{"formula": "Ca2MgMoO6", "sg": "P21/c", "case": "holes", "xc": "HSE06 with spin–orbit coupling", "remark": "The holes are so heavy that they may hop rather than move in bands, which the calculation assumes", "thermopower S with 1e+18 carriers/cm³ at 600 K [uV/K]": 880, "thermopower S with 1e+19 carriers/cm³ at 600 K [uV/K]": 682, "thermopower S with 1e+20 carriers/cm³ at 600 K [uV/K]": 484, "thermopower S with 1e+21 carriers/cm³ at 600 K [uV/K]": 290}
{"formula": "Bi3ScS6", "sg": "P2_1/m", "case": "holes", "xc": "r2SCAN with spin–orbit coupling", "remark": "The undoped crystal's own electrons and holes change the coefficient by 10 μV/K or more up to 10¹⁹ per cm³ at 900 K, and the second set's often at heavier doping and lower temperature too. Those values hang on the gap, and on giving electrons and holes the same relaxation time. r2SCAN usually makes a gap too narrow. HSE06 gives these bands a gap of 1.07 eV", "thermopower S with 1e+18 carriers/cm³ at 600 K [uV/K]": 597, "thermopower S with 1e+19 carriers/cm³ at 600 K [uV/K]": 407, "thermopower S with 1e+20 carriers/cm³ at 600 K [uV/K]": 216, "thermopower S with 1e+21 carriers/cm³ at 600 K [uV/K]": 80}
{"formula": "Sr3Sn2O7", "sg": "Cmcm", "case": "electrons in the conduction band", "xc": "r2SCAN with spin–orbit coupling", "thermopower S with 1e+18 carriers/cm³ at 600 K [uV/K]": -476, "thermopower S with 1e+19 carriers/cm³ at 600 K [uV/K]": -281, "thermopower S with 1e+20 carriers/cm³ at 600 K [uV/K]": -114}
{"formula": "Ga7Te10", "sg": "R32", "case": "holes", "xc": "hybrid DFT (HSE06)", "thermopower S with 1e+18 carriers/cm³ at 600 K [uV/K]": 659, "thermopower S with 1e+19 carriers/cm³ at 600 K [uV/K]": 460, "thermopower S with 1e+20 carriers/cm³ at 600 K [uV/K]": 260, "thermopower S with 1e+21 carriers/cm³ at 600 K [uV/K]": 46}
{"formula": "Sr6GeO8", "sg": "Fm-3m", "case": "electrons in the conduction band", "xc": "r2SCAN with spin–orbit coupling", "thermopower S with 1e+18 carriers/cm³ at 600 K [uV/K]": -466, "thermopower S with 1e+19 carriers/cm³ at 600 K [uV/K]": -272, "thermopower S with 1e+20 carriers/cm³ at 600 K [uV/K]": -106}
{"formula": "B1 KI", "case": "electrons in the conduction band", "xc": "HSE06 with spin–orbit coupling", "thermopower S with 1e+18 carriers/cm³ at 600 K [uV/K]": -441, "thermopower S with 1e+19 carriers/cm³ at 600 K [uV/K]": -248, "thermopower S with 1e+20 carriers/cm³ at 600 K [uV/K]": -90}
{"formula": "Sr2Ca2Bi2Se", "sg": "I4/mmm", "case": "electrons", "xc": "r2SCAN with spin–orbit coupling", "remark": "The undoped crystal's own electrons and holes change the coefficient by 10 μV/K or more up to 10¹⁸ per cm³ at 900 K, and the second set's often at heavier doping and lower temperature too. Those values hang on the gap, and on giving electrons and holes the same relaxation time. r2SCAN usually makes a gap too narrow. HSE06 gives these bands a gap of 0.48 eV", "thermopower S with 1e+18 carriers/cm³ at 600 K [uV/K]": -459, "thermopower S with 1e+19 carriers/cm³ at 600 K [uV/K]": -273, "thermopower S with 1e+20 carriers/cm³ at 600 K [uV/K]": -128, "thermopower S with 1e+21 carriers/cm³ at 600 K [uV/K]": -72}
{"formula": "ZnC2O4N4H6", "sg": "Pc", "case": "electrons in the conduction band", "xc": "HSE06 with spin–orbit coupling", "thermopower S with 1e+18 carriers/cm³ at 600 K [uV/K]": -671, "thermopower S with 1e+19 carriers/cm³ at 600 K [uV/K]": -473, "thermopower S with 1e+20 carriers/cm³ at 600 K [uV/K]": -276, "thermopower S with 1e+21 carriers/cm³ at 600 K [uV/K]": -99}